According to rev-vdW-DF2, FeTeCl7 (space group P1) has a total magnetic moment per atom of 0.56 μB/atom.